Calculated properties

compound & symmetry & system & functional & volume [Å³ per atom] \\
\hline
In2ZrI6 & P-31m & at 3 GPa & r2SCAN+rVV10 & 35.8 \\
zirconium tungsten titanium carbide (Zr$_{2}$WTi$_{2}$C$_{5}$) & R3m & ordered R3m structure with 12% unlike-atom pairs & r²SCAN & 11.3 \\
BaCuMnS3 & P21/m & - & SevenNet-0 (machine-learned potential) & 21.5 \\
stannite ZnAg$_{2}$SiSe$_{4}$ & - & (001) in-plane biaxial strain of -1% & GGA-PBEsol & 23.3 \\
ReSn3S6Se2 & Pm & - & rev-vdW-DF2 & 22.9 \\
intermetallic LiNbIrAl & P4$_{2}$/mmc & - & GGA-PBEsol & 14.5 \\
neodymium scandium antimonide (NdScSb) & I4/mmm & - & r²SCAN & 28.3 \\
Pb$_{4}$Hg$_{2}$SeTe$_{5}$ & P3m1 & - & r²SCAN & 41.5 \\